First-principles data

## α-cristobalite SiO<sub>2</sub>(101) surface with 4.9 single silanol groups/nm², reaction Si-O-H* + ZrCl4 → Si-O-ZrCl3* + HCl (next cycle's ligand exchange; following O-H* + SiCl4 → O-SiCl3* + HCl and then O-SiCl3* + H2O → O-SiCl2(OH)* + HCl and then O-SiCl2(OH)* + H2O → O-SiCl(OH)2* + HCl and then O-SiCl(OH)2* + H2O → O-Si(OH)3* + HCl; the grafted Si is bonded to one O of the surface), slab area 1.63 nm² per cell
r2SCAN+rVV10 results
length of the newly formed Zr–O bond in the product: 1.91 Å